DFT results

Crystal  Space group  Functional  ΔHf [eV atom⁻¹]
rhombohedral Cd3Zn3(BO3)4  #146  DFT-r2SCAN  -1.99
Ca2DySi3  Cmcm  DFT-r2SCAN  -0.68